Computed values

Calculations on Ti2CrCN2 (I4mm, tetragonal) with optB86b-vdW (remark: not the ground state; doubtful: it includes the strain energy of another functional's geometry) yield a formation energy of -1.21 eV per atom. Calculations on Ba2MgBi2 (Cmc21, orthorhombic) with mBEEF (remark: doubtful: it includes the strain energy of another functional's geometry) yield a formation energy of -0.93 eV per atom. Calculations on Ba3Be3As2PH3 (R3) with revTPSS yield a formation energy of -0.77 eV per atom. With r2SCAN+rVV10, we obtain for Hf2CoNi6 (C2/m, monoclinic) (remark: doubtful: it includes the strain energy of another functional's geometry) a formation energy of -0.39 eV per atom.